First-principles data

| Formula | Symmetry | System | Theory | Remark | Result |
|---|---|---|---|---|---|
| Ta3Ni | Pm-3n | - | optPBE-vdW | - | density of states within about 0.4 eV of the Fermi level 1.048 states/eV per atom |
| Ti5MnRh6 | P2/m | neutral Rh vacancy (12-fold site), 24-atom cell | r²SCAN | - | density of states within about 0.4 eV of the Fermi level 0.800 states/eV per atom; spin polarisation near the Fermi level -9.28 %; net spin moment of the cell 7.799 μB; largest spin moment on one atom 4.118 μB |
| Nb3B4 | No. 12 | Cl-on-B substitution (9-fold site), 1/20 substitution | GGA-PBEsol | - | density of states within about 0.4 eV of the Fermi level 0.323 states/eV per atom |
| NbTa2O6 | No. 136 | - | GGA-PBEsol | - | density of states within about 0.4 eV of the Fermi level 0.305 states/eV per atom |
| L12 GaFe3 | No. 221 | Hg-on-Ga substitution, doped with 25% mercury | DFT-LDA | - | density of states within about 0.4 eV of the Fermi level 0.920 states/eV per atom; spin polarisation near the Fermi level -7.77 %; net spin moment of the cell 25.93 μB; largest spin moment on one atom 2.151 μB |
| SnCuZr | No. 187 | Pb-on-Sn substitution, 1/12 substitution | HSE | - | density of states within about 0.4 eV of the Fermi level 0.315 states/eV per atom |
| ordered Hf0.5Ti0.5SeTe | No. 156 | I-on-Te substitution (site 2 of 4), 1/12 substitution | r2SCAN+D3(BJ)-ATM | - | density of states within about 0.4 eV of the Fermi level 0.422 states/eV per atom |
| PtIrYSi2 | No. 129 | neutral Si monovacancy (5-fold site), 40-site supercell | GGA-PBEsol | - | density of states within about 0.4 eV of the Fermi level 0.368 states/eV per atom |
| AlAuCaSr | No. 38 | neutral Ca interstitial, 24-site supercell | GGA-PBEsol | - | density of states within about 0.4 eV of the Fermi level 0.626 states/eV per atom |
| InAu6 | No. 123 | Mg-on-In substitution, 1/4 substitution | HSE | doubtful: the k-mesh, or the interpolation on it, may be too coarse | density of states within about 0.4 eV of the Fermi level 0.256 states/eV per atom |
| ordered ScPtGa1.5Al0.5 | No. 8 | neutral Sc monovacancy (next to 3 Al, 7 Ga and 3 Pt), 32-site supercell | optB88-vdW | - | density of states within about 0.4 eV of the Fermi level 0.482 states/eV per atom |
| Cr3Cu2AsS8 | No. 166 | - | r²SCAN | - | density of states within about 0.4 eV of the Fermi level 0.374 states/eV per atom; spin polarisation near the Fermi level 32.16 %; largest spin moment on one atom 2.785 μB |
| MgScNiCu | F-43m | Zr substituting for Sc, 1 in 8 | GGA-PBEsol | - | density of states within about 0.4 eV of the Fermi level 0.660 states/eV per atom |
| TaZrHfSe6 | - | neutral antisite Ta on the Hf sublattice in a sheet, 36-site supercell | HSE | - | density of states within about 0.4 eV of the Fermi level 0.265 states/eV per atom |
| Al6CrTi | No. 123 | neutral antisite Cr on the Al sublattice (next to 8 Al, 2 Cr and 2 Ti), 32-site supercell | GGA-PBEsol | - | density of states within about 0.4 eV of the Fermi level 0.567 states/eV per atom; spin polarisation near the Fermi level 10.02 %; net spin moment of the cell 6.936 μB; largest spin moment on one atom 1.728 μB |
| ordered Hf0.5Zr0.5TiMnRu | No. 115 | - | r²SCAN | doubtful | density of states within about 0.4 eV of the Fermi level 0.732 states/eV per atom; spin polarisation near the Fermi level -63.23 %; largest spin moment on one atom 1.790 μB; orbital moment of the most magnetic element 0.022 μB; energy of mixing from ZrTiMnRu and HfTiMnRu in the F-43m structure 1.083 meV/atom |
| InNb4C2Se | No. 187 | - | GGA-PBEsol | - | density of states within about 0.4 eV of the Fermi level 0.434 states/eV per atom |
| GaMnGe | No. 129 | Cr-on-Mn substitution, 1/8 substitution | SCAN+rVV10 | - | density of states within about 0.4 eV of the Fermi level 0.345 states/eV per atom; spin polarisation near the Fermi level 13.63 %; net spin moment of the cell 17.03 μB; largest spin moment on one atom 2.435 μB |
| La4GeAsS2 | No. 10 | neutral antisite As on the S sublattice (site 1 of 2), 32-site supercell | DFT-LDA | - | density of states within about 0.4 eV of the Fermi level 0.265 states/eV per atom |
| Ga3Pu | No. 194 | Pb-on-Ga substitution, 1/18 substitution | HSE | not the ground state | density of states within about 0.4 eV of the Fermi level 0.279 states/eV per atom; spin polarisation near the Fermi level 2.92 %; net spin moment of the cell 30.19 μB |
| Sn4Cu5Au | No. 1 | neutral interstitial H atom, 30-site supercell | r2SCAN+D3(BJ)-ATM | - | density of states within about 0.4 eV of the Fermi level 0.287 states/eV per atom |
| Ni2YCaAs2 | No. 194 | neutral antisite Ca on the As sublattice, 36-site supercell | GGA-PBEsol | - | density of states within about 0.4 eV of the Fermi level 0.517 states/eV per atom |
| Tl2AgPdCl6 | No. 225 | neutral Tl monovacancy, 40-site supercell | MGGAC | - | density of states within about 0.4 eV of the Fermi level 0.257 states/eV per atom |
| IrRuMgGe | No. 216 | - | DFT-LDA | - | density of states within about 0.4 eV of the Fermi level 0.475 states/eV per atom |